DFT results

Rb2PaTaO6 in P63/mmc by r2SCAN meta-GGA → depth of the self-trapped electron's level 1.77 eV, electron self-trapping energy 0.87 eV, self-trapping energy of an electron on a metal or metalloid 0.87 eV
AgTi$_{2}$C(0001) surface in P$\bar{3}$m1 by r2SCAN meta-GGA → work function 3.5 eV
Sc$_{2}$Sr$_{3}$Si$_{3}$O$_{12}$ in Ia$\bar{3}$d by r2SCAN meta-GGA → formation energy -3.4 eV per atom
Bi$_{6}$O$_{8}$Se in P4/mmm by r²SCAN+rVV10 → volume 19 Å³ per atom
Fe$_{24}$Ta$_{27}$Si in R$\bar{3}$m by r2SCAN meta-GGA → shear modulus 98 GPa, Young's modulus 254 GPa
NiTbGe in I4$_{1}$md by r2SCAN meta-GGA → formation energy -0.8 eV per atom
ordered Mg$_{0.75}$Cd$_{0.25}$Te(2 1 0) surface in P$\bar{4}$3m by r²SCAN+rVV10 → surface energy 0.5 J/m²
AlNdCaO$_{4}$(0 1 0) surface in Cmcm by the study of adsorption in HSE06+D4 (starting from r²SCAN's structures) → adsorption energy of O by HSE06+D4 2.39 eV, adsorption energy of H2O by HSE06+D4 -1.05 eV, adsorption energy of O less that of H2O by HSE06+D4 3.43 eV
GaIn$_{5}$Pt$_{3}$Rb in R$\bar{3}$m by r²SCAN+rVV10 → volume 25 Å³ per atom
Co4Ni4PtAl in Cmmm by r2SCAN meta-GGA → spin polarisation of the current, negative for the minority spin 50 %, lowest plasma frequency of any direction 3.89 eV, highest plasma frequency of any direction 4.87 eV, resistivity times mean free path 11.7 10⁻¹⁶ Ω m², resistivity times mean free path, along the best axis 9.8 10⁻¹⁶ Ω m², resistivity times mean free path, along the worst axis 18.1 10⁻¹⁶ Ω m²
V$_{2}$TeO$_{7}$ in P2$_{1}$2$_{1}$2$_{1}$ by r2SCAN meta-GGA → bulk modulus 21 GPa
AgInTe2 in I-42d by r²SCAN+rVV10 → mean surface energy of the equilibrium shape 0.41 J/m², share of the equilibrium shape on its main form of face 41 %, flatness of the equilibrium shape 1, elongation of the equilibrium shape 1.18, sphericity of the equilibrium shape 0.93, formation energy of a 5 nm particle -0.215 eV per atom